First-principles data

Within DFT-r2SCAN, TaIr4Ge(010) surface (Cmmm) is found to have a surface energy of 0.58 J/m².

Within DFT-r2SCAN, ZrCo2Al5(114) surface (I4/mmm) is found to have a surface energy of 1.91 J/m².